DFT results

At the r²SCAN+U level, V₂PuHgO₈ [C2/m] shows a magnitude of m_s(Pu) with SOC of 3.36 Bohr magnetons and a total spin moment M_spin with spin–orbit coupling (SOC) of 3.83 μB per formula unit.
At the r2SCAN level, ScU₂B₆C₃ [P6/mmm] shows a magnitude of m_s(U) with SOC of 1.31 Bohr magnetons.
According to r2SCAN, Ru₂MnTa₃ [Cmmm] has a magnitude of m_s(Mn) with SOC of 1.34 Bohr magnetons and a total spin moment M_spin with spin–orbit coupling (SOC) of 0.85 μB per formula unit.
According to r2SCAN, Ti2IrGa [Cmmm] has a magnitude of m_s(Ti) with SOC of 0.32 Bohr magnetons.